First-principles data

With r²SCAN, we obtain for an In atom (neighbours O at 2.04, 2.25 and 2.36 Å; H at 1.92 Å; nearest metal In at 3.30 Å; 1.8 Å from the defect) with the most spin in its sphere at an O vacancy holding one H (charge 0; as H on metal; the missing O was bonded to 2 In and 1 Zn; nearest metals In at 1.8 Å, In at 2.0 Å, In at 2.6 Å, Ga at 3.2 Å and Ga at 3.3 Å) in amorphous InGaZnO4 (cooled at 270 K/ps) (remark: not checked against measurements; a learned potential made the glass; this method's Ga and In couplings were 30 to 70% too small in two measured radicals; the isotropic part lacks core polarization; this form is never the stable one in HSE06) a ¹¹⁵In isotropic hyperfine coupling constant of 4224 MHz, a ¹¹⁵In A-tensor principal value (smallest by absolute value) of 4128 MHz, a ¹¹⁵In HFCC (intermediate-magnitude principal component) of 4131 MHz and a ¹¹⁵In hyperfine interaction along the principal axis of strongest coupling of 4415 MHz.